First-principles data

- InCd<sub>2</sub>AgSe<sub>4</sub> [I-42m, #121], (110) surface plane, AgInSe<sub>2</sub>-terminated, with Cd<sub>2</sub>Se<sub>2</sub> beneath, from the bulk band edges: r²SCAN+rVV10 ionization potential 5.7 eV
- delafossite AgLuO<sub>2</sub>, (01-15) surface plane, terminated by half a layer of Ag, with O beneath, from the bulk band edges: hybrid DFT (HSE06) ionization potential 5.6 eV
- KNOF<sub>2</sub> [Pnma, #62], (100) surface plane, N-terminated, with O beneath, from the bulk band edges: hybrid DFT (HSE06) ionization potential 7.5 eV
- ScGaB<sub>2</sub>O<sub>6</sub> [R-3, #148], (10-14) surface plane, O-terminated, with O and ScGaB<sub>2</sub>O<sub>2</sub> beneath, from the bulk band edges: hybrid DFT (HSE06) ionization potential 8.8 eV
- α-Hf<sub>2</sub>O<sub>9</sub>P<sub>2</sub>, (20-1) surface plane, O-terminated, with O and P beneath, from the bulk band edges: hybrid DFT (HSE06) ionization potential 9.2 eV
- SiTe<sub>2</sub> [Ibam, #72], (010) surface plane, Te-terminated, with Si beneath, from the bulk band edges: r²SCAN+rVV10 ionization potential 5.2 eV
- Pr(HPO<sub>3</sub>)(H<sub>2</sub>PO<sub>2</sub>)·2H<sub>2</sub>O [P2<sub>1</sub>2<sub>1</sub>2<sub>1</sub>, #19], (001) surface plane, H-terminated, with H and H beneath, from the bulk band edges: r²SCAN+rVV10 (remark: 4f levels left out) ionization potential 6.5 eV
- Sr3Co(CN)3 [P63/m], (11-20) surface, ending in N (out of SrN) over Sr (out of SrN), N (out of SrN), C, Sr (out of SrN) and SrCN, from the bulk band edges: DFT (r2SCAN) ionization potential 2.5 eV
- Ag<sub>2</sub>GeTe<sub>2</sub>S [Cmc2<sub>1</sub>, #36], (100) surface plane, Te-terminated, with Ag beneath, from the bulk band edges: r²SCAN+rVV10 ionization potential 5.0 eV
- CaMgAsO<sub>4</sub>F [C2/c, #15], (110) surface plane, O-terminated, with CaAsO beneath, from the bulk band edges: DFT (r2SCAN) ionization potential 7.8 eV
- SrAgVO4 [P21/m], (001) surface, ending in O over Ag and V, from the bulk band edges: DFT (r2SCAN) ionization potential 6.7 eV
- BiAsS3 [Pnma], (100) surface, ending in S over As (out of AsS), S, S (out of AsS) and 2 Bi, from the bulk band edges: r²SCAN+rVV10 ionization potential 6.0 eV
- K<sub>3</sub>O<sub>3</sub>N [I4cm, #108], (310) surface plane, O-terminated, with half a layer of N, O, K, K and K<sub>2</sub>O<sub>2</sub> beneath, from the bulk band edges: DFT (r2SCAN) ionization potential 2.5 eV
- double perovskite MoCaBa<sub>2</sub>O<sub>6</sub>, (111) surface plane, terminated by half a layer of Ca, with Ba beneath, from the bulk band edges: hybrid DFT (HSE06) ionization potential 3.9 eV
- LaRhO3 [Pnma], (001) surface, ending in 2 O over O, from the bulk band edges: hybrid DFT (HSE06) ionization potential 5.3 eV
- Sr<sub>3</sub>BO<sub>3</sub>As [P6<sub>3</sub>/mmc, #194], (10-13) surface plane, terminated by half a layer of As, with SrO<sub>3</sub> beneath, from the bulk band edges: hybrid DFT (HSE06) ionization potential 4.3 eV
- YBO<sub>2</sub>Se [Cmc2<sub>1</sub>, #36], (130) surface plane, Se-terminated, with O beneath, from the bulk band edges: DFT (r2SCAN) ionization potential 6.3 eV
- forsterite (Mg2SiO4) [Pnma], (110) surface, ending in 2 O over SiO, from the bulk band edges: DFT (r2SCAN) ionization potential 8.4 eV
- Sc<sub>2</sub>Cu<sub>2</sub>Sr<sub>3</sub>O<sub>5</sub>S<sub>2</sub> [I4/mmm, #139], (103) surface plane, terminated by half a layer of Sr, with S beneath, from the bulk band edges: hybrid DFT (HSE06) ionization potential 4.2 eV
- InCu<sub>2</sub>BSe<sub>4</sub> [I-4, #82], (110) surface plane, Se-terminated, with CuB beneath, from the bulk band edges: hybrid DFT (HSE06) ionization potential 5.8 eV
- Cu<sub>2</sub>SrO<sub>3</sub> [Cmmm, #65], (001) surface plane, terminated by half a layer of Sr, with Cu<sub>2</sub>O<sub>3</sub> beneath, from the bulk band edges: DFT (r2SCAN) ionization potential 2.0 eV
- Ga<sub>2</sub>BiS<sub>4</sub> [P4/nnc, #126], (101) surface plane, terminated by half a layer of S, with half a layer of Ga, half a layer of S, S, Ga, S and Bi beneath, from the bulk band edges: DFT (r2SCAN) ionization potential 6.6 eV
- Sr<sub>3</sub>Se<sub>2</sub>S [Immm, #71], (103) surface plane, Sr<sub>3</sub>Se<sub>2</sub>S-terminated, with Sr<sub>3</sub>Se<sub>2</sub>S beneath, from the bulk band edges: hybrid DFT (HSE06) ionization potential 5.1 eV
- W<sub>2</sub>AgLaO<sub>8</sub> [C2/m, #12], (010) surface plane, La-terminated, with 2 O and W beneath, from the bulk band edges: hybrid DFT (HSE06) ionization potential 5.7 eV
- type-II clathrate Ge, (110) surface plane, terminated by 2 Ge, with 3 Ge beneath, from the bulk band edges: DFT (r2SCAN) ionization potential 5.3 eV [measured: Ge (phase not stated): ionisation energy 4.8 eV (photothreshold)]
- α-AlNaH<sub>4</sub>, (112) surface plane, H-terminated, with H beneath, from the bulk band edges: hybrid DFT (HSE06) ionization potential 7.4 eV
- In<sub>2</sub>Cu<sub>2</sub>SeS<sub>3</sub> [C2, #5], (110) surface plane, Se-terminated, with In beneath, from the bulk band edges: DFT (r2SCAN) ionization potential 5.1 eV
- rutile-type MnF<sub>2</sub>, (110) surface plane, F-terminated, with Mn<sub>2</sub>F<sub>2</sub> beneath, from the bulk band edges: r²SCAN+U ionization potential 6.9 eV
- ZrBa<sub>2</sub>S<sub>4</sub> [I4/mmm, #139], (110) surface plane, terminated by half a layer of S, with Ba<sub>2</sub>ZrS<sub>2</sub> beneath, from the bulk band edges: hybrid DFT (HSE06) ionization potential 6.2 eV
- GaAgTe<sub>2</sub> [I-42d, #122], (101) surface plane, Ag-terminated, with Te beneath, from the bulk band edges: hybrid DFT (HSE06) ionization potential 5.3 eV
- Sr2RhO3 [Immm], (101) surface, ending in Sr over O, from the bulk band edges: DFT (r2SCAN) ionization potential 2.0 eV
- CaGaO<sub>4</sub>B [Ccc2, #37], (010) surface plane, O-terminated, with Ca beneath, from the bulk band edges: hybrid DFT (HSE06) ionization potential 7.3 eV